Simulation summary

- PdPtGeSi (space group Pmc21): DFT (PBEsol) (remark: without LO-TO splitting) ω_max(Γ) 354 cm-1